Simulation summary

Calculations on Al2PtSrSi in I4mm, no. 107 with GGA-PBEsol yield a density of states within about 0.4 eV of the Fermi level of 0.355 states/eV per atom.
Calculations on Pt4Pd4Si3Ge in I4mm, no. 107 with HSE yield a density of states within about 0.4 eV of the Fermi level of 0.162 states/eV per atom and an energy of mixing from PdPtGe and PdPtSi in the P4/nmm structure of 2.538 meV/atom.